Calculated properties

PdSi [Pnma, no. 62], decohesion between adjacent (101) planes, MnP-type structure, axes b < a < c by DFT-r2SCAN (remark: this method missed its lab check; leaves out plastic flow and lattice trapping) -> Griffith mode-I fracture toughness (lowest over the crack front's directions) 0.74 MPa m^0.5, Griffith mode-I fracture toughness (highest over the crack front's directions) 0.80 MPa m^0.5
Al7N8Sc [Cm, no. 8], Li at an interstitial site, an ordered alloy by DD-RSH-CAM -> distance from the Li atom to its nearest neighbour, N (charge +1) 1.88 Å, distance from the Li atom to its nearest neighbour, N (charge 0) 1.82 Å
heavily Mo-doped ZnO (P6₃mc) at a doping level of 5.9×10²⁰ cm⁻³ (1.39% of Zn replaced), periodic array of neutral dopants, at the undoped r2SCAN lattice, site symmetry 3m, no spin-orbit coupling by TASK on r2SCAN geometries (remark: not checked against measurements) -> mean energy of the lowest minority-spin Mo d level in the conduction band (above the valence band edge) 3.78 eV, bottom of the lowest minority-spin Mo d level in the conduction band (above the valence band edge) 3.75 eV, top of the lowest minority-spin Mo d level in the conduction band (above the valence band edge) 3.85 eV, filling of the lowest minority-spin Mo d level in the conduction band 0.0 %, share on Mo of the lowest minority-spin Mo d level in the conduction band 73 %
the reaction CH3CH2OH* → CH3CHOH* + H* on Ir(111) precovered with 1.9 hfac per nm², 1.61 nm² cell, hfac: hexafluoroacetylacetonate by harmonic transition-state theory on optB88-vdW//rev-vdW-DF2 (remark: the same calculation in rev-vdW-DF2 missed its lab check on clean surfaces' barriers; the barrier may be too high, as the path starts above the reactants' lowest state) -> log10 of the forward rate constant in s⁻¹ (200 °C) 2.9, log10 of the forward rate constant in s⁻¹ (300 °C) 4.8, log10 of the forward rate constant in s⁻¹ (400 °C) 6.1, log10 of the backward rate constant in s⁻¹ (300 °C, per site at unit coverages) 6.1
zinc blende GeSi [F-43m, no. 216], Nb incorporated on the Si sublattice, an ordered alloy, charge -1, spin 1, about Td symmetry, nucleus: Ge with 3 Si at 2.38 Å and 1 Nb at 2.53 Å, 2.53 Å from the atom with the most spin, mean of 4 alike by DFT-HSE06 (remark: the isotropic part lacks core polarization) -> isotropic ⁷³Ge hyperfine coupling a 16.0 MHz, axial ⁷³Ge hyperfine coupling b (A∥ = a + 2b) 0.49 MHz
a single Re adatom on Si(111), with one Cl on each top Si atom by rev-vdW-DF2 (remark: the same calculation in r2SCAN+rVV10 missed its lab check on metal adatoms) -> adsorption energy from the free atom (negative if bound) -3.943 eV
α-cristobalite SiO2(101) with 4.9 single silanols per nm², band of the O-H stretch of weakly hydrogen-bonded OH bonded to Si (2 modes per cell) at the reacting site after the step In-O-H* + HfCl4 → In-O-HfCl3* + HCl (earlier: InMe3 binds at O-H and loses Me as CH4, then H2O replaces the grafted group's Me with OH, releasing CH4 (twice)), 1.6 nm² cell by DFT-PBEsol (remark: not checked against measurements; another conformer than in r2SCAN+rVV10; the product may have lower forms) -> infrared intensity (per cell, field normal to the surface) 180 km/mol
Ag [Fm-3m], Sn on Ag's site at the coherent twin boundary on (111), relative to its site in the bulk by r2SCAN (VASP) (remark: not checked against measurements) -> site energy (0.0 Å from the fault's middle, in hexagonal stacking) -0.025 eV, site energy (2.4 Å from the fault's middle, in cubic stacking) -0.009 eV, site energy (4.8 Å from the fault's middle, in cubic stacking) 0.000 eV
am-Ga2O3, nearest metal to an H on metal at interstitial H (charge -1) by HSE06 on r2SCAN geometries (remark: such values missed their lab check; a learned potential made the glass; some sites aren't minima in HSE06; some sites include a lasting rearrangement of the glass; most sites probably have a lower form) -> size of the quadrupole coupling C_Q of ⁷¹Ga (mean over the 3 sites where it's bonded to 5 O and 1 H) 23.0 MHz
Al(CH3)3 adsorbed on Mo(321) precovered with 3.0 (CH3)3CN per nm², 1.67 nm² cell by optB88-vdW//rev-vdW-DF2 (remark: the same calculation in rev-vdW-DF2 missed its lab check on clean surfaces; it may split as it lands; the layer has a lower arrangement that the search missed; the search may have missed a lower arrangement of the layer) -> adsorption energy (negative if bound) -1.21 eV
HfO4Zr [Pc, no. 7], Sr–Sr complex (Sr_Hf–Sr_Hf), polar orthorhombic phase, Hf and Zr in alternate (001) planes, charge -1, spin 1/2, about C1 symmetry, nucleus: Hf with 7 O at 2.03 to 2.22 Å, 2.11 Å from the atom with the most spin by DFT-HSE06 (remark: this charge is never the stable one; the isotropic part lacks core polarization) -> isotropic ¹⁷⁷Hf hyperfine coupling a -24.6 MHz, axial ¹⁷⁷Hf hyperfine coupling b (A∥ = a + 2b) -0.78 MHz
Ga on Al's site near the interface of amorphous Al2O3 on amorphous InGa3Zn2O8, 0.3 Å into the amorphous Al2O3 from interface 2, at a site bonded to 4 O by HISS (remark: one site in one model; involves a charge at which the stack's own anions bond to each other; the same calculation in HSE06 missed its lab check) -> effective correlation energy U (charge +1) -0.71 eV
reaction Ni(CH2CHCH2)(Cp)* → Ni(CH2CHCH)(Cp)* + H* on Ni-terminated δ-Ni2Si(100) (axes b < a < c) precovered with 4.8 I per nm², 1.05 nm² cell by harmonic transition-state theory on rev-vdW-DF2 (remark: this method missed its lab check on clean surfaces' barriers; the barrier may be too high, as the path starts above the reactants' lowest state; the layer rearranges into a higher form than its reference, and a lower one may exist; may be too fast, as any rise to the separated fragments isn't counted) -> log10 of the forward rate constant in s⁻¹ (200 °C) 0.0, log10 of the forward rate constant in s⁻¹ (300 °C) 2.2, log10 of the forward rate constant in s⁻¹ (400 °C) 3.7, log10 of the reaction probability per collision from the gas (300 °C, if the layer doesn't block it) -8.6
amorphous Ga-Zn mixed oxide with a molar Ga-to-Zn ratio of 1:1, Zn atom (bonded to 4 O; 3.83 Å from the defect) at interstitial H (charge +1; as a hydroxyl; nearest metals Ga at 2.4 Å, Zn at 2.6 Å, Ga at 2.7 Å, Zn at 2.9 Å and Ga at 3.1 Å) by LAK on r2SCAN geometries (remark: such values missed their lab check; a learned potential made the glass) -> quadrupole coupling C_Q of ⁶⁷Zn 26.8 MHz
Ge3N4 [P6_3/m, no. 176], β-Si3N4-type structure, in tension along [10-10], other stresses relaxed by DFT-r2SCAN (remark: this method missed its lab check) -> ratio of the ideal strength to the Young's modulus 0.211
reaction Ni(dmap)2* → Ni(dmap)* + dmap* on Al-terminated NiAl(100), dmap: 1-dimethylamino-2-propoxide by rev-vdW-DF2 (remark: this method missed its lab check; a bond is so stretched that an adsorbate may be little more than its pieces) -> activation barrier from the adsorbed reactant 0.18 eV
a free-standing (100) film of 6 cation layers cut from β (C2/m) Ga2O3, indexed on a 12.2 × 3.0 × 5.8 Å cell, 2×1 cell, bare, doped with 2 Zn for Ga and 1 O vacancy per 35 Å² cell, dopants in the outermost cation layer by r2SCAN+rVV10 (remark: not checked against measurements; the k-mesh can miss a band edge) -> ionisation energy (face near the dopants) 6.89 eV, ionisation energy (far face) 7.14 eV, electron affinity (face near the dopants) 4.21 eV, electron affinity (far face) 4.46 eV, calculated band gap (counting any surface states) 2.68 eV
the aqueous conversion of [Sc(C2H5O7P2)(H2O)4] (pentagonal bipyramidal, singlet, ligand bound by 3 phosphoryl O, protonated at alcohol O and phosphoryl O) to [Sc(C2H5O7P2)(H2O)6] (square antiprismatic, singlet, ligand bound by 2 phosphoryl O, protonated at alcohol O and phosphoryl O), balanced by liquid water; ligand, in any protonation state: 1-hydroxyethane-1,1-diphosphonate by ωB97M-V/SMD//B3LYP-D4 with 12 explicit outer waters and a learned potential's vibrations (remark: not checked against measurements; unsure by about 10 kJ/mol) -> standard Gibbs energy change at 25 °C 15.0 kJ/mol
LaAlO3 in non-crystalline form, reaction Al-O + HF → Al-F + H-O of one molecule with one Al-O bond, at one 1.76 Å bond picked for a low product, with the attacked Al bonded to 4 O, and the leaving O to 2 Al and 1 La at angles of 95° and 121° to the bond by PBE0-D3(BJ) on r2SCAN+rVV10 geometries (remark: a learned potential made the glass) -> calculated gap of the cell at Γ (before the molecule comes) 6.00 eV
amorphous In-Ga mixed oxide with a molar In-to-Ga ratio of 1:5, Ga atom (with a share of the trapped electrons; neighbours O at 1.88 and 1.92 Å; H at 1.84 Å; nearest metal In at 2.62 Å; 1.84 Å from the defect) at an O vacancy holding one H (charge -1; as H on metal; the missing O was bonded to 3 Ga; nearest metals Ga at 1.9 Å, Ga at 2.1 Å, Ga at 2.2 Å, Ga at 3.2 Å and Ga at 3.3 Å) by LAK ΔSCF on r2SCAN geometries (remark: not checked against measurements; a learned potential made the glass; metals trap two of the electrons, and in HSE06 such forms are almost never as stable as charge +1; without the cell's charged background, about 0.2 eV higher per unit of positive charge) -> core-level Ga 2p binding-energy shift (relative to its element's mean in the defect-free film) -0.68 eV
Rh [Fm-3m], Cu-N pair (Cu on Rh's site and interstitial N), 108-site supercell, 3.32 Å apart, sharing 3 host neighbours, N beside 6 Rh by DFT-r2SCAN -> change in the relaxation volume on pairing -0.1 Å³, largest displacement of a host atom 0.10 Å, Bader charge of Cu 0.23 e, shortest Cu-Rh distance 2.66 Å, displacement of Cu off the lattice site 0.04 Å, Bader charge of N -0.88 e
theta-Al2O3, Si–Mg complex (Si_Al–Mg_Al), charge -1, spin 1/2, on the Al site with 4 O at a mean 1.77 Å and the Al site with 6 O at a mean 1.93 Å, about C1 symmetry, nucleus: Si with 4 O at 1.68 to 1.77 Å, part of the defect and with the most spin by DFT-HSE06 (remark: this charge is never the stable one; the isotropic part lacks core polarization) -> isotropic ²⁹Si hyperfine coupling a -666 MHz, axial ²⁹Si hyperfine coupling b (A∥ = a + 2b) -36.5 MHz
a regular Si-Si bond with added 2 H near the interface of SiO2 on relaxed Si0.5Ge0.5(001), 0.7 Å into the Si0.5Ge0.5 from interface 2 by DFT-HSE06 (remark: one site in one model; the passivant doesn't stay bonded at the defect) -> net spin moment (charge state +2) 0.00 μB
MgO [Fm-3m, no. 225], N–N complex (N_O–N_O), charge +2, spin 1, about D2h symmetry, nucleus: Mg with 5 O at 2.03 to 2.11 Å and 1 N at 2.34 Å, 2.34 Å from the atom with the most spin, mean of 4 alike by PBEsol on HSE06 geometries (remark: the isotropic part lacks core polarization) -> isotropic ²⁵Mg hyperfine coupling a -3.18 MHz, axial ²⁵Mg hyperfine coupling b (A∥ = a + 2b) -0.54 MHz
an O vacancy near the interface of Al2O3 on Al0.25Ga0.75N(0001), 1.1 Å into the amorphous Al2O3 from interface 1, the Ga face, (0001), of Al0.25Ga0.75N against Al2O3, total charge +2, reaction: H in the O vacancy + H on a nearby anion → the vacancy + H2 by HISS + transition-state theory with a kT/h prefactor (remark: one path at one site in one model; not checked against measurements) -> log10 of the zero-point-corrected reverse rate per second (at 125 °C) 10.1, log10 of the zero-point-corrected reverse rate per second (at 400 °C) 11.5
short-circuited Fe(001)/BaTiO3(001)/Fe(001) capacitor with a tetragonal P4mm film, 16 cation planes thick, ending in TiO2 below and BaO above, bcc Fe strained to fit the film, abrupt single-domain model, polarized away from the top interface, reached by spontaneous reversal from the opposite polarity by r2SCAN+rVV10 (remark: not checked against measurements) -> out-of-plane strain in the film's middle (relative to the bulk at the same in-plane lattice) -0.2 %, mean out-of-plane polar cation-anion offset in the bulk 0.14 Å
Si2Ti [Cmcm, no. 63], Br_i migration, at rest Br takes a site of Si and pushes that atom out, in the fastest direction, along [001] by RPBE + harmonic transition-state theory on rescaled r2SCAN geometries and vibrations (remark: not checked against measurements; the lowest interstitial has a host atom off its site, which may take a high barrier to reach; the small cell strains the saddle, raising its energy; the barrier for three-dimensional diffusion is at rougher settings; one hop wasn't confirmed by a DFT saddle, so a barrier may be higher; a lower path may have been missed; most of the impurity would be trapped at vacancies, so a measured diffusivity would be lower; reaching this path from the most stable site may cost more) -> log10 of the diffusivity in m²/s (100 °C) -25.9, log10 of the diffusivity in m²/s (400 °C) -17.2, log10 of the diffusivity in m²/s (800 °C) -13.2, activation energy of diffusion (Arrhenius slope at 400 °C) 1.44 eV, log10 of the diffusion prefactor D0 in m²/s (400 °C) -6.5
a-InGaZnO (In:Ga:Zn = 1:3:6), O atom (bonded to 4 Zn; 2.91 Å from the defect) at an O vacancy holding two H (charge 0; as two H on metals; the missing O was bonded to 1 Ga and 3 Zn; nearest metals Ga at 1.6 Å, Zn at 2.1 Å, Zn at 2.2 Å, Zn at 2.7 Å and Zn at 3.4 Å) by LAK on r2SCAN geometries (remark: such values missed their lab check; a learned potential made the glass) -> quadrupole coupling C_Q of ¹⁷O -1.25 MHz
a-InGaZnO (In:Ga:Zn = 3:2:1), In atom (bonded to 5 O; to 6 O without the defect; 3.45 Å from the defect) at an O vacancy with one H 6.8 Å away (charge +1; as H on metal; the missing O was bonded to 2 In, 1 Ga and 1 Zn; the metals nearest to the vacant site are Zn at 1.9 Å, In at 1.9 Å, Ga at 2.3 Å, In at 2.5 Å and In at 3.4 Å) by HSE06 on r2SCAN geometries (remark: such values missed their lab check, which had only other elements; a learned potential made the glass; includes a lasting rearrangement of the glass) -> quadrupole coupling C_Q of ¹¹⁵In 141 MHz
vapor-phase conversion of BBr3 and SiCl4 into BBr2Cl and SiBrCl3 by exchange of ligands by ωB97X-D3(BJ) -> B-Cl distance (new bond in the first product) 1.73 Å, B-Cl Mayer bond order (new bond in the first product) 1.36, Hirshfeld charge on the B in the first product 0.11 e, Si-Br distance (new bond in the second product) 2.18 Å, Si-Br Mayer bond order (new bond in the second product) 1.25, Hirshfeld charge on the Si in the second product 0.32 e
the gas-phase ion-pair formation e⁻ + GeMe3(iPr) → GeMe3⁻ + iPr⁺ + e⁻ by CCSD(T)//ωB97X-D3(BJ) (remark: not checked against measurements) -> thermochemical threshold energy at 0 K 9.40 eV
vacancy-compensated Y-doped HfO2 (monoclinic, P21/c) with 6.25% Y on cation sites and 1.56% vacancies on O sites, clamped to the polar phase's (111) plane at +3% biaxial strain, in its own lowest orientation, one quasi-random Hf30Y2O63 cell by DFT (LDA) (remark: not checked against measurements) -> energy relative to the polar Pca21 film -46.5 meV per formula unit